First-principles data

compound, case, theory, remark, result
"Ge dangling bond with three Ge back-bonds in the presence of added OH, near the HfO2/Ge(001) interface", "0.4 Å into the Ge from interface 1, the upper (001) face of Ge against HfO2", DFT (r2SCAN), "one site in one model; the site was built around H, so may be tight; a lower structure may be missing; the passivant also bonds to other atoms; includes a wider rearrangement of the stack; not checked against measurements", "ΔE_pass vs. O2 and H2 molecules, Fermi level at the Ge midgap (exothermic < 0) -2.82 eV; reaction energy for passivation by H2O with release of 1/2 H2 (EF at Ge mid-gap, negative = exothermic) -0.33 eV"
In dangling bond (backed by two P and one O) with added OH near the interface of Al2O3 on In-terminated InP(001), "0.3 Å into the InP from interface 2, the lower cation-terminated (001) face of InP against Al2O3", hybrid DFT (HSE06), "one site in one model; the defect moves or rebonds away from this site; the site was built around H, so may be tight; a lower structure may be missing; the passivant also bonds to other atoms; not checked against measurements", "ΔE of passivation with O2 and H2 molecular references at EF = E_midgap(InP), negative = exothermic -2.79 eV; ΔEr of passivation by H2O releasing 1/2 H2 (ΔEr < 0 exothermic), EF = midgap of InP -0.17 eV"
Ga dangling bond with three N back-bonds and added OH near the SiO2 interface on the polar faces of Al0.25Ga0.75N, "0.5 Å into the Al0.25Ga0.75N from interface 1, the metal face, (0001), of Al0.25Ga0.75N against SiO2", DFT (r2SCAN), "one site in one model; the site was built around H, so may be tight; a lower structure may be missing; the passivant also bonds to other atoms; not checked against measurements", "ΔE of passivation with O2 and H2 molecular references at EF = E_midgap(Al0.25Ga0.75N), negative = exothermic -3.95 eV; ΔEr of passivation by H2O releasing 1/2 H2 (ΔEr < 0 exothermic), EF = midgap of Al0.25Ga0.75N -1.47 eV"